Calculated properties

| Formula | Functional | Nearest-neighbour Al_ads–Ta_surf distance [Å] | Nearest-neighbor distance from adsorbate Al to surface Al [Å] | Nearest-neighbour N_ads–Al_surf distance [Å] | d_Al–N of the adsorbed species [Å] | d_C–N of the adsorbed species [Å] |
|---|---|---|---|---|---|---|
| Al(N(CH3)2)2 adsorbed on Al-terminated Al3Ta(110) | rev-vdW-DF2 | 2.58 | 2.77 | 2.14 | 1.94 | 1.48 |